Calculated properties

compound; space group; theory; remark; result
Mg2ZrSn; P4/nmm; r2SCAN+rVV10; -; "spin polarization of the current (negative for minority spin) 0.00 %; root mean square Fermi velocity 5.06 10⁵ m/s; lowest Drude plasma frequency in any crystal direction 3.70 eV; ρλ figure of merit 16.0 10⁻¹⁶ Ω m²; ρ0λ along the optimal transport axis 11.8 10⁻¹⁶ Ω m²; (ρλ)_max (worst axis) 19.5 10⁻¹⁶ Ω m²"
B2 NiIn; -; r2SCAN, for the best-conducting or the mean polarisation; above a zero of ε1 at 1.66 eV that is too damped to count; first plasmon energy Ep (best-conducting or mean polarisation) 12.26 eV
SrCa(O2)2; C2; r2SCAN's bands fitted to HSE06's (with spin-orbit coupling); -; Eg of the adopted band structure in HSE06 with spin-orbit interaction 5.08 eV
ZrTiC; Imma; DFT-PBEsol; -; "density ρ 5.59 g/cm³; energy above the convex hull of competing phases 30 meV per atom; DOS at the Fermi level 0.35 per eV per atom"